Calculated properties

The N_P-H_i associate in InP (charge 0, C3v symmetry, local vibrational mode: the highest of 4, mainly a stretch of N-H) was studied in r2SCAN meta-GGA, where its deuterium isotopic shift Δν in the harmonic approximation (D substituted for the defect H) equals -822.9 cm⁻¹, its ratio of harmonic wavenumbers before and after replacing the H atom in the defect with deuterium equals 1.369 and its isotopic shift in harmonic frequency on replacing the defect's ¹⁴N with ¹⁵N equals -6.7 cm⁻¹.

The C_S-C_S associate in 2H-MoS2 (P63/mmc, #194) (2H polytype, at the measured lattice, charge -2, D3h symmetry, local vibrational mode: the 4th highest of 4, mostly of atoms other than the defect's C and C, in a phonon gap) was studied in r2SCAN meta-GGA (remark: its lab check passed, but had no case like this), where its change in harmonic wavenumber when both of the defect's carbon-12 atoms are replaced by carbon-13 equals -0.5 cm⁻¹.

Within r2SCAN meta-GGA, N on O's site next to Si on Zn's site in wurtzite ZnO (P63mc) (charge +1, Cs symmetry, local vibrational mode: the 3rd highest of 10, mainly a stretch of O-Si) (remark: its lab check passed, but had no case like this) is found to have a harmonic vibrational frequency shift on substituting ³⁰Si for the defect's ²⁸Si of -10.8 cm⁻¹ and a harmonic wavenumber shift Δν for ¹⁸O-for-¹⁶O substitution at one oxygen atom 1.69 Å from the defect's silicon of -6.1 cm⁻¹.

Within r2SCAN meta-GGA, the N_O-N_O associate in monoclinic ZrO2 (P21/c, #14) (charge +1, at a 3-fold site of O, C1 symmetry, local vibrational mode: the only one, mainly a stretch of N-N) (remark: its lab check passed, but had no case like this) is found to have a ¹⁴N → ¹⁵N isotope shift of the harmonic frequency with both defect N atoms substituted of -38.3 cm⁻¹.

F on O's site next to Si on Ge's site in alpha-quartz GeO2 (P3121) (charge +1, C1 symmetry, local vibrational mode: the 5th highest of 9, in a phonon gap) was studied in r2SCAN meta-GGA (remark: its lab check passed, but had no case like this), where its harmonic vibrational frequency shift on substituting ³⁰Si for the defect's ²⁸Si equals -7.1 cm⁻¹.

The Si_Y-V_O associate in cubic Y2O3 (Ia-3, #206) (charge +2, C1 symmetry, local vibrational mode: the 3rd highest of 4, mainly a stretch of O-Si) was studied in r2SCAN meta-GGA (remark: its lab check passed, but had no case like this), where its harmonic vibrational frequency shift on substituting ³⁰Si for the defect's ²⁸Si equals -8.5 cm⁻¹ and its harmonic wavenumber shift Δν for ¹⁸O-for-¹⁶O substitution at one oxygen atom 1.69 Å from the defect's silicon equals -20.2 cm⁻¹.

Within r2SCAN meta-GGA, Cl on Se's site next to Li on Zn's site in zinc-blende ZnSe (F-43m) (charge 0, C3v symmetry, local vibrational mode: the 2nd highest of 2) is found to have an isotope shift Δω of the harmonic mode frequency for the ⁶Li defect relative to the ⁷Li defect of 23.3 cm⁻¹.

As on Ge's site next to interstitial O in diamond-cubic Ge (Fd-3m) (at the measured lattice, charge +1, C1 symmetry, local vibrational mode: the highest of 2, an asymmetric Ge-O-Ge stretch) was studied in r2SCAN meta-GGA, where its isotopic shift in harmonic frequency when the defect's ¹⁶O is replaced by ¹⁸O equals -44.2 cm⁻¹.

The C_O-H_i associate in ferroelectric orthorhombic HfO2 (charge +1, at a 3-fold site of O, C1 symmetry, local vibrational mode: the highest of 4, mainly a stretch of C-H) was studied in r2SCAN meta-GGA, where its deuterium isotopic shift Δν in the harmonic approximation (D substituted for the defect H) equals -817.6 cm⁻¹, its ratio of harmonic wavenumbers before and after replacing the H atom in the defect with deuterium equals 1.365 and its ¹²C→¹³C isotope shift of the harmonic frequency for the defect's C atom equals -8.2 cm⁻¹.

Within r2SCAN meta-GGA, interstitial F next to interstitial O in zinc-blende SiGe (F-43m) (an ordered alloy, charge +1, Cs symmetry, local vibrational mode: the 2nd highest of 5, mainly a stretch of Si-F) is found to have a ²⁸Si→³⁰Si isotope shift of the harmonic frequency for one Si atom 1.61 Å from the defect's O of -8.0 cm⁻¹.

Ga on Al's site next to interstitial H in wurtzite AlN (P63mc) (charge -1, Cs symmetry, local vibrational mode: the highest of 3) was studied in r2SCAN meta-GGA, where its deuterium isotopic shift Δν in the harmonic approximation (D substituted for the defect H) equals -479.5 cm⁻¹ and its ratio of harmonic wavenumbers before and after replacing the H atom in the defect with deuterium equals 1.391.

Within r2SCAN meta-GGA, the Cl_Se-N_Se associate in 2H-WSe2 (P63/mmc, #194) (2H polytype, at the measured lattice, charge 0, C3v symmetry, local vibrational mode: the 3rd highest of 3, mostly of atoms other than the defect's N and Cl, in a phonon gap) (remark: its lab check passed, but had no case like this) is found to have an isotopic shift in harmonic frequency on replacing the defect's ¹⁴N with ¹⁵N of -0.1 cm⁻¹.

The Si_La defect in hexagonal La2O3 (P-3m1, #164) (charge +1, nearly C3v symmetry, local vibrational mode: the 2nd highest of 3, mostly of atoms other than the defect's Si) was studied in r2SCAN meta-GGA (remark: its lab check passed, but had no case like this), where its harmonic vibrational frequency shift on substituting ³⁰Si for the defect's ²⁸Si equals -1.2 cm⁻¹.

Sn on In's site next to interstitial H in CuAu-I ordered InGaAs2 (P-4m2) (In and Ga in alternate (001) planes (the real alloy is mostly random), charge 0, Cs symmetry, local vibrational mode: the highest of 3, mainly a stretch of Sn-H) was studied in r2SCAN meta-GGA, where its deuterium isotopic shift Δν in the harmonic approximation (D substituted for the defect H) equals -417.3 cm⁻¹ and its ratio of harmonic wavenumbers before and after replacing the H atom in the defect with deuterium equals 1.410.

Si on Hf's site next to interstitial O in HfZrO4 (Pc) (polar orthorhombic phase, Hf and Zr in alternate (001) planes, charge +2, at a 4-fold site of O, C1 symmetry, local vibrational mode: the 3rd highest of 5, mainly a stretch of O-O) was studied in r2SCAN meta-GGA (remark: its lab check passed, but had no case like this), where its Δω_harm (¹⁶O → ¹⁸O at both defect O atoms) equals -24.7 cm⁻¹ and its change in harmonic vibrational wavenumber when one ¹⁶O located 1.47 Å from the defect's oxygen is replaced by ¹⁸O equals -24.6 cm⁻¹.

The S_Zn defect in cubic ZnS (charge +2, Cs symmetry, local vibrational mode: the 3rd highest of 3 found about its light atoms, mostly of atoms other than the defect's S, in a phonon gap) was studied in r2SCAN meta-GGA (remark: its lab check passed, but had no case like this; the structure may be metastable in r2SCAN; the ground state's spin is unsure; the defect has a further local mode, which wasn't calculated), where its harmonic isotope shift for ³²S → ³⁴S at the S atom of the defect equals -0.4 cm⁻¹ and its isotope shift of the harmonic wavenumber (³⁴S in place of ³²S at an S 1.98 Å from the defect's S) equals -2.5 cm-1.

Within r2SCAN meta-GGA, the O_N-F_i associate in GaN (charge 0, Cs symmetry, local vibrational mode: the 5th highest of 5, shared by the defect's O and F, in a phonon gap) (remark: its lab check passed, but had no case like this) is found to have an isotopic shift in harmonic frequency when the defect's ¹⁶O is replaced by ¹⁸O of -7.5 cm⁻¹.

The Be_In defect in cubic In2O3 (charge -1, C1 symmetry, local vibrational mode: the 2nd highest of 3 found about its light atoms) was studied in r2SCAN meta-GGA (remark: its lab check passed, but had no case like this), where its harmonic wavenumber shift Δν for ¹⁸O-for-¹⁶O substitution at one oxygen atom 1.62 Å from the defect's beryllium equals -6.2 cm⁻¹.

Within r2SCAN meta-GGA, C on As's site next to Sn on Ga's site in zinc-blende GaAs (F-43m) (charge 0, C3v symmetry, local vibrational mode: the 2nd highest of 2, mainly a stretch of Sn-C) is found to have a ¹²C→¹³C isotope shift of the harmonic frequency for the defect's C atom of -20.3 cm⁻¹.

Within r2SCAN meta-GGA, the Ti_Si-C_i associate in 4H-SiC (P63mc, #186) (4H polytype, charge -1, Cs symmetry, local vibrational mode: the 2nd highest of 3, an asymmetric Si-C-Ti stretch) (remark: may lie within the host's longitudinal optical band) is found to have a ¹²C→¹³C isotope shift of the harmonic frequency for the defect's C atom of -16.1 cm⁻¹ and a harmonic isotope shift ν(¹³C) − ν(¹²C) for one C neighbor 1.38 Å from the defect's C of -11.9 cm⁻¹.

Within r2SCAN meta-GGA, the Si_Ga-Zn_Ga associate in beta-Ga2O3 (C2/m, #12) (charge +1, at a 4-fold site of Ga, C1 symmetry, local vibrational mode: the 3rd highest of 4, mainly a stretch of O-Si) (remark: its lab check passed, but had no case like this) is found to have a harmonic vibrational frequency shift on substituting ³⁰Si for the defect's ²⁸Si of -7.8 cm⁻¹ and a harmonic wavenumber shift Δν for ¹⁸O-for-¹⁶O substitution at one oxygen atom 1.66 Å from the defect's silicon of -20.3 cm⁻¹.

N on C's site next to interstitial H in C (Fd-3m) (charge +1, C3v symmetry, local vibrational mode: the only one, mainly a stretch of N-H) was studied in r2SCAN meta-GGA (remark: rough, as the stretch pulls hard on its neighbours), where its deuterium isotopic shift Δν in the harmonic approximation (D substituted for the defect H) equals -733.0 cm⁻¹ and its ratio of harmonic wavenumbers before and after replacing the H atom in the defect with deuterium equals 1.393.